Computed values

formula & symmetry & system & method & remark & result \\
\hline
galena (PbS) & Fm-3m & interstitial As & DD-RSH-CAM & the guest may have taken a host atom's site & nearest-neighbour distance dNN of As (neighbour: S), charge +3 2.22 Å \\
stibnite Sb2S3 & Pnma & interstitial As & HSE06 & - & nearest-neighbour distance dNN of As (neighbour: S), charge +5 2.15 Å; nearest-neighbour distance dNN of As (neighbour: S), charge +3 2.18 Å; nearest-neighbour distance dNN of As (neighbour: S), charge +1 2.22 Å; nearest-neighbour distance dNN of As (neighbour: S), charge -1 2.18 Å; nearest-neighbour distance dNN of As (neighbour: S), charge -3 2.26 Å \\